compound	symmetry	theory	result
Ce3AgGeS7	No. 173	r²SCAN shifted to the HSE06 gap	n(0) 2.39; high-frequency dielectric constant 5.73; n(589 nm) 2.49; double refraction at long wavelengths 0.013; optical birefringence at 589 nm 0.009; νd 19
full-Heusler Co2VGa	-	r²SCAN	modulus of rigidity (G) 108 GPa; modulus of elasticity 276 GPa; Poisson's ratio ν 0.28; density 8.47 g/cm³; bulk modulus B 212 GPa; elastic anisotropy index Aᵁ 0.87
C4H10N4O6	No. 14	r²SCAN + spin-orbit coupling	spin-splitting energy ΔE (VB) 0.00 meV; valence-band spin-splitting constant 0.00 eV Å; conduction-band spin splitting 0.00 meV; spin-splitting strength α in the conduction band 0.00 eV Å
iron palladium arsenide (Fe2Pd8As)	No. 12	r²SCAN	net spin moment 0.76 μ_B/atom